- ordered La<sub>4</sub>As<sub>2.5</sub>P<sub>0.5</sub> (I-4), neutral La vacancy (3-fold site), 28-atom cell, from the pure elements: HSE06 hybrid DFT (remark: doubtful: it includes the strain energy of another functional's geometry) formation enthalpy 1.77 eV
- K2BaMo2O8 (R-3m), neutral O vacancy (2-fold site), 26-atom cell, from the pure elements: HSE06 hybrid DFT (remark: doubtful: it includes the strain energy of another functional's geometry) formation enthalpy 4.76 eV